First-principles data

[HSE06 hybrid DFT] Si-I, Y interstitial (Yᵢ), charge +1, spin 1, about C3v symmetry, nucleus: Si with 4 Si at 2.33 to 2.50 Å and 1 Y at 2.87 Å, 2.87 Å from the atom with the most spin, mean of 3 alike (remark: the ground state is unsure; the isotropic part lacks core polarization): ²⁹Si A-tensor principal component of least magnitude = 1.39 MHz, ²⁹Si principal hyperfine coupling constant (intermediate in magnitude) = 2.85 MHz, largest-magnitude principal component of A(²⁹Si) = -12.8 MHz